Simulation summary

[harmonic transition-state theory on rev-vdW-DF2] elementary step RuHCl(CO)3* → RuCl(CO)3* + H* at the Al/Ru-terminated (110) surface of RuAl (remark: this method missed its lab check on barriers): log10(k1/s⁻¹), forward step, T = 200 °C = 13.0, log10(k1/s⁻¹), forward step, T = 300 °C = 13.1, log10(k1/s⁻¹), forward step, T = 400 °C = 13.1, log10(k_rev/s⁻¹) at 300 °C, per site at unit coverages = 7.8
[harmonic transition-state theory on rev-vdW-DF2] dissociation of adsorbed CH3CH2I into C2H5* and I* on Ru(0001) bearing 1.3 2,3-dimethyl-1,3-butadiene per nm², 1.59 nm² cell, dmbd: 2,3-dimethylbutadiene (remark: this method missed its lab check on clean surfaces' barriers; further bonds break past the saddle): log10(k1/s⁻¹), forward step, T = 200 °C = 11.9, log10(k1/s⁻¹), forward step, T = 300 °C = 12.1, log10(k1/s⁻¹), forward step, T = 400 °C = 12.2, log10(k_rev/s⁻¹) at 300 °C, per site at unit coverages = -0.8
[harmonic transition-state theory on rev-vdW-DF2] Mo(CH3)Cl3* + H* -> MoCl3* + CH4* on Mo (111) (remark: this method missed its lab check on barriers; only an estimate, as no saddle converged; further bonds break past the saddle): log10 of the forward rate constant in s⁻¹ at 200 °C, per site at unit coverages = 5.7, log10 of the forward rate constant in s⁻¹ at 300 °C, per site at unit coverages = 7.1, log10 of the forward rate constant in s⁻¹ at 400 °C, per site at unit coverages = 8.2, log10(k_rev/s⁻¹) at 300 °C, per site at unit coverages = 3.9
[harmonic transition-state theory on RPBE//rev-vdW-DF2] reaction Cu(P(CH3)3)(acac)* → Cu(P(CH3)3)* + acac* on Al/Cu-terminated θ-CuAl2(101), acac: acetylacetonate (remark: no saddle, as the path falls straight to the products): log10(k1/s⁻¹), forward step, T = 200 °C = 10.0, log10(k1/s⁻¹), forward step, T = 300 °C = 10.4, log10(k1/s⁻¹), forward step, T = 400 °C = 10.6, log10(k_rev/s⁻¹) at 300 °C, per site at unit coverages = -0.4, log10 of the reactive sticking coefficient at 300 °C = -1.2
[harmonic transition-state theory on optB88-vdW//rev-vdW-DF2] TiSi2(131) surface step CCHCHCHCC(ad) → CCCHCHCC(ad) + H(ad) (Strukturbericht C54, Si/Ti-terminated, cell edges a < b < c) (remark: the same calculation in rev-vdW-DF2 missed its lab check on barriers; the surface itself rearranges; a much lower path may exist): log10(k1/s⁻¹), forward step, T = 200 °C = -1.1, log10(k1/s⁻¹), forward step, T = 300 °C = 1.4, log10(k1/s⁻¹), forward step, T = 400 °C = 3.2, log10(k_rev/s⁻¹) at 300 °C, per site at unit coverages = 3.4
[harmonic transition-state theory on optB88-vdW//rev-vdW-DF2] reaction Ni(tmeda)Cl2* → NiCl2* + tmeda* on Ni/Si-terminated NiSi(111) precovered with 7.8 Ni per nm², 1.54 nm² cell, tmeda: tetramethylethylenediamine (remark: the same calculation in rev-vdW-DF2 missed its lab check on clean surfaces' barriers; an adsorbed state may be short-lived; it may split as it lands; the path may rise further; only an estimate, as no saddle converged; may be too fast, as any rise to the separated fragments isn't counted): log10(k1/s⁻¹), forward step, T = 200 °C = 7.5, log10(k1/s⁻¹), forward step, T = 300 °C = 8.3, log10(k1/s⁻¹), forward step, T = 400 °C = 8.8
[harmonic transition-state theory on r²SCAN+rVV10//rev-vdW-DF2] CHCHCCHCO* → CHCHCCH* + CO* on Ir(100) (remark: the same calculation in rev-vdW-DF2 missed its lab check on barriers): log10(k1/s⁻¹), forward step, T = 200 °C = 10.0, log10(k1/s⁻¹), forward step, T = 300 °C = 10.5, log10(k1/s⁻¹), forward step, T = 400 °C = 10.9, log10(k_rev/s⁻¹) at 300 °C, per site at unit coverages = 0.2
[harmonic transition-state theory on RPBE//rev-vdW-DF2] the reaction SiH2I2* → SiH2I* + I* on Si-terminated tetragonal WSi2(112) precovered with 4.0 N(CH3)2 per nm², 1.24 nm² cell (remark: the barrier may be too high, as the path starts above the reactants' lowest state; the saddle has no imaginary mode on a rigid slab; the layer rearranges into a higher form than its reference, and a lower one may exist; the reactant is unbound in this method, so this means little): log10(k1/s⁻¹), forward step, T = 200 °C = -11.1, log10(k1/s⁻¹), forward step, T = 300 °C = -7.1, log10(k1/s⁻¹), forward step, T = 400 °C = -4.2
[harmonic transition-state theory on RPBE//rev-vdW-DF2] reaction Hf(cyclo[CCHCHCHCH])(N(CH3)2)3* → Hf(N(CH3)2)3* + cyclo[CCHCHCHCH]* on Si-terminated HfSi(210) (axes b < c < a) (remark: an adsorbate's ring lies on the surface, and has nearly left its metal): log10(k1/s⁻¹), forward step, T = 200 °C = 1.0, log10(k1/s⁻¹), forward step, T = 300 °C = 2.9, log10(k1/s⁻¹), forward step, T = 400 °C = 4.2
[harmonic transition-state theory on optB88-vdW//rev-vdW-DF2] CHCHCHCHCH* + O* -> CHCHCCHCH* + OH* on Rh (100) (remark: the same calculation in rev-vdW-DF2 missed its lab check on barriers): log10 of the forward rate constant in s⁻¹ at 200 °C, per site at unit coverages = 0.3, log10 of the forward rate constant in s⁻¹ at 300 °C, per site at unit coverages = 2.6, log10 of the forward rate constant in s⁻¹ at 400 °C, per site at unit coverages = 4.3, log10(k_rev/s⁻¹) at 300 °C, per site at unit coverages = -1.2
[harmonic transition-state theory on RPBE//rev-vdW-DF2] surface reaction SiI3(ads) → SiI2(ads) + I(ads) on Co/Si-terminated CoSi(100) initially covered with 7.7 O adatoms per nm², supercell area of 1.17 nm² (remark: the surface itself rearranges; the layer rearranges into a lower form than its reference; the layer has a lower arrangement that the search missed; the saddle has no imaginary mode on a rigid slab; counts from the reactant's rearranged layer): log10(k1/s⁻¹), forward step, T = 200 °C = 8.8, log10(k1/s⁻¹), forward step, T = 300 °C = 9.4, log10(k1/s⁻¹), forward step, T = 400 °C = 9.9
[harmonic transition-state theory on rev-vdW-DF2] reaction Al(iPr-amd)(C2H5)* → Al(iPr-amd)* + C2H5* on Al-terminated NiAl(100), iPr-amd: N,N'-diisopropylacetamidinate (remark: this method missed its lab check on barriers; the barrier may be far too high, as the top wasn't joined to the reactant; no saddle, as the path falls straight to the products): log10(k1/s⁻¹), forward step, T = 200 °C = 3.4, log10(k1/s⁻¹), forward step, T = 300 °C = 5.5, log10(k1/s⁻¹), forward step, T = 400 °C = 6.9, log10(k_rev/s⁻¹) at 300 °C, per site at unit coverages = 4.0
[harmonic transition-state theory on RPBE//rev-vdW-DF2] reaction MoH* + H* → Mo* + H2* on Mo/Si-terminated tetragonal MoSi2(110): log10 of the forward rate constant in s⁻¹ at 200 °C, per site at unit coverages = 9.4, log10 of the forward rate constant in s⁻¹ at 300 °C, per site at unit coverages = 10.0, log10 of the forward rate constant in s⁻¹ at 400 °C, per site at unit coverages = 10.4, log10(k_rev/s⁻¹) at 300 °C, per site at unit coverages = 11.6
[harmonic transition-state theory on r²SCAN+rVV10//rev-vdW-DF2] the reaction Me-amd* → CH3NC(CH3)NCH2* + H* on Co(0001), Me-amd: N,N'-dimethylacetamidinate (remark: the same calculation in rev-vdW-DF2 missed its lab check on barriers): log10(k1/s⁻¹), forward step, T = 200 °C = 6.4, log10(k1/s⁻¹), forward step, T = 300 °C = 7.6, log10(k1/s⁻¹), forward step, T = 400 °C = 8.4, log10(k_rev/s⁻¹) at 300 °C, per site at unit coverages = 7.5
[harmonic transition-state theory on optB88-vdW//rev-vdW-DF2] Co(CO)3(NO)* dissociation to Co(CO)2(NO)* and CO* on the Si-terminated CoSi2(111) surface at a precoverage of 5.4 I nm⁻², supercell area of 1.12 nm² (remark: the same calculation in rev-vdW-DF2 missed its lab check on clean surfaces' barriers; DFT didn't follow the whole path; may be too fast, as any rise to the separated fragments isn't counted): log10(k1/s⁻¹), forward step, T = 200 °C = 1.8, log10(k1/s⁻¹), forward step, T = 300 °C = 3.2, log10(k1/s⁻¹), forward step, T = 400 °C = 4.2, log10 of the probability of reaction per impinging gas molecule at 300 °C, provided the layer does not block it = -9.9